Compound & Space group & System & Functional & Remark & Surface energy [J/m2] & measured \\
\hline
C49 HfSi$_2$ & Cmcm & (001) face, 3.6 Å thick & PET-OMat-S (machine-learned potential) & - & 1.54 & - \\
NiAs-type PtBi & P63/mmc & (11-20) surface, 6.5 Å film & r²SCAN & doubtful: it includes the strain energy of another functional's geometry & 0.73 & - \\
As1 Ga1 In2 P2 & Imm2 & (010) face, 6.2 Å thick & PBE & - & 0.61 & - \\
ferroelectric LiNbO$_3$ & - & (11$\bar{2}$0) face, 10.3 Å thick & r²SCAN & - & 1.21 & - \\
In3 P2 Sb1 & P3m1 & (11$\bar{2}$0) face, 6.6 Å thick & LDA & doubtful: it includes the strain energy of another functional's geometry & 0.64 & - \\
AlB2-type VB2 & P6/mmm & (11-20) surface, 7.5 Å film & LDA & doubtful: it includes the strain energy of another functional's geometry & 3.79 & - \\
HfGeO4 & Cmmm & (100) surface, 6.6 Å film & PBE & - & 0.65 & - \\
Pd1 Pt1 Si2 & Pmn2$_1$ & (010) face, 16.6 Å thick & vdW-DF & - & 1.41 & - \\
Si1 Te1 Zr1 & P4/nmm & (100) face, 14.9 Å thick & PET-OMAD-S (machine-learned potential) & - & 1.48 & - \\
Ge2 Ni1 Pd1 & Pmn2$_1$ & (010) face, 11.3 Å thick & LDA & doubtful: it includes the strain energy of another functional's geometry & 1.85 & - \\
CrMnTe2 & P-3m1 & (10-10) surface, 3.5 Å film & MACE-MPA-0 (machine-learned potential) & - & 0.37 & - \\
rock-salt TiN & Fm-3m & (110) surface, 4.5 Å film & PBE & - & 2.80 & - \\
Al1 Mg1 & Fd$\bar{3}$m & (001) face, 8.5 Å thick & PET-MAD-S 1.6 (machine-learned potential) & - & 0.89 & - \\
hexagonal WO$_3$ & P6/mmm & (11$\bar{2}$0) face, 8.6 Å thick & MACE-MPA-0 (machine-learned potential) & doubtful: the cells may differ in a second way, such as a distortion that only some of them made, so their differences needn't come from the stated change & 1.38 & - \\
Cu2 Pd1 Sn1 & P2$_1$/m & (010) face, 4.4 Å thick & MACE-MPA-0 (machine-learned potential) & - & 0.79 & - \\
Mo1 N1 Ti1 & Imma & (100) face, 6.2 Å thick & r²SCAN & - & 2.14 & - \\
Ge1 Pd1 Ti1 & P$\bar{6}$2m & (10$\bar{1}$0) face, 7.6 Å thick & r²SCAN & - & 1.72 & - \\
Tl2AlInSe4 & I-42m & (100) surface, 12.0 Å film & PBEsol & - & 0.19 & - \\
MnP-type PdSi & - & (100) face, 8.3 Å thick & WC & doubtful: it includes the strain energy of another functional's geometry & 1.87 & - \\
Ge2 N2 O1 & Imm2 & (110) face, 8.8 Å thick & MACE-MPA-0 (machine-learned potential) & - & 1.54 & - \\
Cl1 Tl1 & Fm$\bar{3}$m & (001) face, 6.5 Å thick & PET-OMAD-S (machine-learned potential) & - & 0.06 & - \\
C1 Ge2 Si2 Sn1 & Cm & (010) face, 5.5 Å thick & r²SCAN+D3(BJ) & doubtful: it includes the strain energy of another functional's geometry & 1.13 & - \\
CuPt-type InGaAs$_2$ & - & (11$\bar{2}$0) face, 8.4 Å thick & PBE+D3 & doubtful: it includes the strain energy of another functional's geometry & 0.62 & - \\
C1 In2 Te1 & R3m & (11$\bar{2}$0) face, 7.9 Å thick & WC & doubtful: it includes the strain energy of another functional's geometry & 0.54 & - \\
W & Im-3m & (111) surface, 10.0 Å film & EAM (force field) & - & 3.33 & W (Im-3m): mean surface energy = 2.8 J/m² (crystal-vapor) \\
Co2 Fe2 Mn1 & C2/m & (001) face, 13.6 Å thick & PET-OMat-S (machine-learned potential) & - & 2.74 & - \\
Fe1 Ni2 & Pmmm & (110) face, 4.0 Å thick & MACE-MPA-0 (machine-learned potential) & - & 1.83 & - \\
Mo1 Ta1 Zr1 & Cmmm & (010) face, 13.9 Å thick & RPBE & doubtful: it includes the strain energy of another functional's geometry & 1.67 & - \\
S3 Sn1 Sr1 & Pnma & (010) face, 7.7 Å thick & r²SCAN & - & 0.54 & - \\
B2 Fe1 Ni3 & Fmm2 & (110) face, 3.6 Å thick & SevenNet-l3i5 (machine-learned potential) & - & 2.15 & - \\
wurtzite CuCl & P6$_3$mc & (10$\bar{1}$0) face, 16.6 Å thick & PBE & - & -0.13 & - \\
Mg3P2 & Pn-3m & (111) surface, 3.5 Å film & r²SCAN & - & 0.60 & - \\